formula; symmetry; method; total magnetic moment per atom [μB per atom]
MnFe2N3; I-4m2, no. 119; r²SCAN; 0.00
Cs2KLaF6; Fm-3m, no. 225; r²SCAN; 0.00
Na2MnScO3F; R3m; r2SCAN+U; 0.00
Mn(AsF6)F2; C2, no. 5; r2SCAN+U; 0.00
Ti3NTe; Cmcm, no. 63; r²SCAN; 0.06
K2PtAs2; Cmmm, no. 65; optB86b-vdW; 0.00
LaOsGe; P4/nmm, no. 129; r²SCAN; 0.00
CsVTeO6; Imma, no. 74; r2SCAN+U; 0.00
VMoO3F; Amm2, no. 38; r2SCAN+U; 0.67
Ba2MnIF5; Immm, no. 71; HSE06; 0.00
antiperovskite Sc3InC; Pm-3m, no. 221; GGA-PBEsol; 0.00
ZnMnO2; I-42d, no. 122; LDA; 0.00